{"compound": "an O vacancy with added F near the interface of amorphous Al2O3 on amorphous InGaZnO4", "system": "0.7 Å into the amorphous InGaZnO4 from interface 2", "method": "r2SCAN", "remark": "one site in one model; a lower structure may be missing; includes a wider rearrangement of the stack; not checked against measurements", "E_bind (> 0 if bound) relative to interstitial F 6.3 Å into amorphous InGaZnO4, EF at CBM (a-InGaZnO4) [eV]": 2.27}